When orthorhombic platinum ditelluride (PtTe<sub>2</sub>) (#62) is calculated with MACE-MPA-0 (machine-learned potential) (remark: doubtful: it includes the strain energy of another functional's geometry), the total energy relative to the octahedrally coordinated 1T polytype is 54.21 meV/atom.
We ran TM on hexagonal titanium diselenide (TiSe<sub>2</sub>) (#186) (remark: doubtful: it includes the strain energy of another functional's geometry) and found that its total energy relative to the octahedrally coordinated 1T polytype is 6.84 meV/atom.